Computed values

| compound | system | method | remark | core-level Ni 2p binding-energy shift (relative to interstitial Ni at charge 0) [eV] |
|---|---|---|---|---|
| Si | pair made of a substitutional S impurity and a Ni interstitial defect, charge +2, atom: Ni with 1 S at 2.16 Å and 5 Si at 2.26 to 2.57 Å, part of the defect | PBEsol ΔSCF on r²SCAN geometries | such values missed their lab check, which had only other elements; one k-point can split like atoms by about 0.3 eV; less sure, as charge may have moved towards the hole | 0.92 |